Calculated properties

Within DFT-PBEsol, Y_W at the 71° mixed 1/2⟨111⟩ dislocation in W (tungsten) in Im-3m, #229 (b = 1/2⟨111⟩, line direction ⟨111⟩, slip plane (110), defect spacing of 8.2 Å along the line) is found to have a shortest bond length of Y at the dislocation core of 2.79 Å, a q_Löwdin(Y) at the dislocation core of -0.30 e, a lowest-energy site to core center distance of 2.3 Å and an excess Voronoi volume of the lowest-energy site, evaluated in the undecorated dislocation core of 13.0 %.